InGa4NAs4 (Cm) | PET-OMAD-S (machine-learned potential) | E_f -0.20 eV per atom